Simulation summary

AlCoCl₆, Ge incorporated on the Co sublattice (GeCo) in a sheet, sublattice concentration 1/4 by MACE-MPA-0 (machine-learned potential) → substitution energy -0.80 eV
SnPtS2Se2, neutral Sn vacancy in a sheet, 36-atom cell by HSE06 (remark: doubtful) → electron affinity 4.75 eV
SnMgK₂Te₄ (space group I-42m, #121), (100) slab, 8.6 Å thick by HSE06 → surface energy 0.15 J/m²
ordered PbSe₀.₅Te₀.₅ (space group I4₁/amd, #141), (001) slab, 9.4 Å thick by TASK → ionization energy 4.41 eV